DFT results

rev-vdW-DF2 run on AlBP2 (space group Cmm2, no. 35) finished: calculated density = 2.038 g/cm³, mean nearest-neighbour (NN) spacing = 1.970 angstrom, lattice parameter a = 3.515 angstrom, length of lattice vector b = 7.326 angstrom, length of lattice vector c = 6.310 angstrom, first-shell ⟨d⟩ at the P site = 1.922 angstrom
GGA-PBEsol run on Cs2ZrI6 (space group Fm-3m) finished: calculated density = 4.835 g/cm³, mean nearest-neighbour (NN) spacing = 3.121 angstrom, lattice parameter a = 11.54 angstrom, average of the 6 shortest interatomic distances from the Zr site = 2.847 angstrom [measured: a = 11.613 Å (K2PtCl6 type)]
PBE+D3(BJ) run on ScB5P6 (space group P-62m) finished: calculated density = 2.550 g/cm³, mean nearest-neighbour (NN) spacing = 1.926 angstrom, lattice parameter a = 5.890 angstrom, length of lattice vector c = 6.175 angstrom, average of the 3 shortest interatomic distances from the Sc site = 2.358 angstrom
GGA-PBEsol run on CrFePtPd (space group Pmm2, no. 25) finished: calculated density = 12.68 g/cm³, mean nearest-neighbour (NN) spacing = 2.651 angstrom, lattice parameter a = 2.698 angstrom, length of lattice vector b = 3.720 angstrom, length of lattice vector c = 5.343 angstrom, average of the 12 shortest interatomic distances from the Pd site = 2.671 angstrom
GGA-PBEsol run on TlGaSeTe (space group Cm) finished: calculated density = 6.958 g/cm³, mean nearest-neighbour (NN) spacing = 2.641 angstrom, lattice parameter a = 19.25 angstrom, length of lattice vector b = 4.070 angstrom, length of lattice vector c = 9.092 angstrom, angle between the a and c axes of the conventional cell = 104.9 °
GGA-PBEsol run on HfZrC2 (space group Fd-3m, no. 227) finished: calculated density = 9.758 g/cm³, mean nearest-neighbour (NN) spacing = 2.317 angstrom, lattice parameter a = 9.282 angstrom
GGA-PBE run on BePbAs2 (space group R3m, no. 160) finished: calculated density = 6.287 g/cm³, mean nearest-neighbour (NN) spacing = 2.427 angstrom, lattice parameter a = 4.059 angstrom, length of lattice vector c = 20.32 angstrom, average of the 4 shortest interatomic distances from the Pb site = 2.725 angstrom
r²SCAN+rVV10 run on PbGeSe2 (space group P4mm, no. 99) finished: calculated density = 6.936 g/cm³, mean nearest-neighbour (NN) spacing = 2.762 angstrom, lattice parameter a = 5.051 angstrom, length of lattice vector c = 4.108 angstrom, average of the 4 shortest interatomic distances from the Pb site = 2.957 angstrom
GGA-PBE run on indium(III) oxide (space group C2/m, no. 12) finished: calculated density = 6.691 g/cm³, mean nearest-neighbour (NN) spacing = 2.111 angstrom, lattice parameter a = 12.34 angstrom, length of lattice vector b = 3.364 angstrom, length of lattice vector c = 6.917 angstrom, angle between the a and c axes of the conventional cell = 106.2 ° [measured: In2O3 (Ia-3): density = 7.12 g/cm³ (bulk)]
PBE+D3(BJ) run on tantalum ditelluride (space group P6_3/mmc, no. 194) finished: calculated density = 9.552 g/cm³, mean nearest-neighbour (NN) spacing = 2.786 angstrom, lattice parameter a = 3.649 angstrom, length of lattice vector c = 26.30 angstrom, average of the 3 shortest interatomic distances from the Te site = 2.786 angstrom [measured: TaTe2 (phase not stated): density = 9.4 g/cm³ (monoclinic)]
GGA-PBEsol run on Ru4CuAl5 (space group P-6m2, no. 187) finished: calculated density = 7.306 g/cm³, mean nearest-neighbour (NN) spacing = 2.540 angstrom, lattice parameter a = 2.851 angstrom, length of lattice vector c = 19.46 angstrom, average of the 12 shortest interatomic distances from the Ru site = 2.696 angstrom
GGA-PBEsol run on Li2TlBiCl6 (space group Fm-3m) finished: calculated density = 3.032 g/cm³, mean nearest-neighbour (NN) spacing = 2.958 angstrom, lattice parameter a = 11.19 angstrom, average of the 12 shortest interatomic distances from the Li site = 3.959 angstrom
GGA-PBEsol run on 21R-silicon carbide finished: calculated density = 3.216 g/cm³, mean nearest-neighbour (NN) spacing = 1.886 angstrom, lattice parameter a = 3.081 angstrom, length of lattice vector c = 52.90 angstrom, minimum Si–neighbor distance d_min = 1.886 angstrom [measured: a = 3.073, c = 52.78 Å (21R, 300 K); SiC (2H, P63mc): density = 3.214 g/cm³ (293 K)]
GGA-PBEsol run on CdZn3Te4 (space group Pm, no. 6) finished: calculated density = 5.816 g/cm³, mean nearest-neighbour (NN) spacing = 2.641 angstrom, lattice parameter a = 7.152 angstrom, length of lattice vector b = 4.338 angstrom, length of lattice vector c = 7.537 angstrom, angle between the a and c axes of the conventional cell = 90.03 °
GGA-PBEsol run on NbWO5 (space group Amm2, no. 38) finished: calculated density = 6.285 g/cm³, mean nearest-neighbour (NN) spacing = 1.915 angstrom, lattice parameter a = 3.826 angstrom, length of lattice vector b = 3.807 angstrom, length of lattice vector c = 12.94 angstrom, average of the 5 shortest interatomic distances from the Nb site = 1.943 angstrom
GGA-PBE run on GeSiO3 (space group Amm2) finished: calculated density = 4.055 g/cm³, mean nearest-neighbour (NN) spacing = 1.766 angstrom, lattice parameter a = 3.009 angstrom, length of lattice vector b = 5.839 angstrom, length of lattice vector c = 6.932 angstrom, average of the 6 shortest interatomic distances from the Si site = 2.123 angstrom
GGA-PBE run on Zr5AlSb3 (space group P6_3/mcm, no. 193) finished: calculated density = 7.328 g/cm³, mean nearest-neighbour (NN) spacing = 2.877 angstrom, lattice parameter a = 8.705 angstrom, length of lattice vector c = 5.859 angstrom, average of the 8 shortest interatomic distances from the Al site = 2.815 angstrom
GGA-PBE run on CuNi4AlSe8 (space group F-43m, no. 216) finished: calculated density = 5.915 g/cm³, mean nearest-neighbour (NN) spacing = 2.424 angstrom, lattice parameter a = 10.24 angstrom, average of the 6 shortest interatomic distances from the Ni site = 2.442 angstrom
GGA-PBEsol run on ScAl3O6 (space group R-3, no. 148) finished: calculated density = 3.644 g/cm³, mean nearest-neighbour (NN) spacing = 1.880 angstrom, lattice parameter a = 4.862 angstrom, length of lattice vector c = 14.82 angstrom, average of the 6 shortest interatomic distances from the Sc site = 2.122 angstrom
GGA-PBE run on RuTaO4 (space group Cmmm, no. 65) finished: calculated density = 8.305 g/cm³, mean nearest-neighbour (NN) spacing = 2.011 angstrom, lattice parameter a = 6.680 angstrom, length of lattice vector b = 6.733 angstrom, length of lattice vector c = 3.077 angstrom, average of the 6 shortest interatomic distances from the Ta site = 2.010 angstrom
PBE+D3(BJ) run on Y2S2Se (space group P-3m1, no. 164) finished: calculated density = 3.321 g/cm³, mean nearest-neighbour (NN) spacing = 2.604 angstrom, lattice parameter a = 4.291 angstrom, length of lattice vector c = 10.06 angstrom, average of the 4 shortest interatomic distances from the Y site = 2.622 angstrom
GGA-PBEsol run on K4HfCO6 (space group Imm2, no. 44) finished: calculated density = 3.521 g/cm³, mean nearest-neighbour (NN) spacing = 1.941 angstrom, lattice parameter a = 6.695 angstrom, length of lattice vector b = 10.20 angstrom, length of lattice vector c = 6.119 angstrom, average of the 3 shortest interatomic distances from the Hf site = 1.944 angstrom
GGA-PBE run on YbTlSSe (space group R3m) finished: calculated density = 7.754 g/cm³, mean nearest-neighbour (NN) spacing = 2.904 angstrom
r²SCAN run on matlockite-type BaFI (space group P4/nmm) finished: calculated density = 5.364 g/cm³, mean nearest-neighbour (NN) spacing = 2.997 angstrom, lattice parameter a = 4.671 angstrom, average of the 9 shortest interatomic distances from the I site = 3.647 angstrom [measured: a = 4.66, c = 7.95 Å (E0_1 type); BaFI (P4/nmm): density = 5.45 g/cm³ (Eu-doped)]
r²SCAN run on Pb2ZnSeTe2 (space group I4mm, no. 107) finished: calculated density = 7.591 g/cm³, mean nearest-neighbour (NN) spacing = 2.821 angstrom, lattice parameter a = 4.423 angstrom, length of lattice vector c = 18.20 angstrom, average of the 6 shortest interatomic distances from the Zn site = 2.973 angstrom
rev-vdW-DF2 run on B2NAs (space group P3m1, no. 156) finished: calculated density = 3.789 g/cm³, mean nearest-neighbour (NN) spacing = 1.867 angstrom, lattice parameter a = 2.631 angstrom, length of lattice vector c = 16.17 angstrom, first-shell ⟨d⟩ at the As site = 2.319 angstrom
GGA-PBEsol run on Ta2NbC3 (space group P3, no. 143) finished: calculated density = 11.38 g/cm³, mean nearest-neighbour (NN) spacing = 2.156 angstrom, lattice parameter a = 5.252 angstrom, length of lattice vector c = 5.994 angstrom, average of the 5 shortest interatomic distances from the C site = 2.178 angstrom
GGA-PBE run on Cu3Au-type Cu3Pt finished: calculated density = 12.36 g/cm³, mean nearest-neighbour (NN) spacing = 2.636 angstrom, lattice parameter a = 3.728 angstrom, average of the 12 shortest interatomic distances from the Cu site = 2.636 angstrom [measured: a = 3.717 Å (cubic)]
GGA-PBEsol run on AuPd4 (space group R-3m, no. 166) finished: calculated density = 13.77 g/cm³, mean nearest-neighbour (NN) spacing = 2.741 angstrom, lattice parameter a = 2.771 angstrom, length of lattice vector c = 33.88 angstrom, average of the 12 shortest interatomic distances from the Pd site = 2.763 angstrom
GGA-PBEsol run on Zn7S5Se2 (space group R3m, no. 160) finished: calculated density = 4.574 g/cm³, mean nearest-neighbour (NN) spacing = 2.340 angstrom, lattice parameter a = 3.845 angstrom, length of lattice vector c = 65.99 angstrom, average of the 4 shortest interatomic distances from the Zn site = 2.356 angstrom
GGA-PBEsol run on Zn3S2Se (space group P2/m, no. 10) finished: calculated density = 5.451 g/cm³, mean nearest-neighbour (NN) spacing = 2.407 angstrom, lattice parameter a = 6.478 angstrom, length of lattice vector b = 3.589 angstrom, length of lattice vector c = 8.893 angstrom, angle between the a and c axes of the conventional cell = 91.40 °
GGA-PBE run on TiNbO4 (space group Cmmm) finished: calculated density = 4.992 g/cm³, mean nearest-neighbour (NN) spacing = 2.004 angstrom, lattice parameter a = 6.685 angstrom, length of lattice vector b = 6.826 angstrom, length of lattice vector c = 2.985 angstrom, minimum Nb–neighbor distance d_min = 2.030 angstrom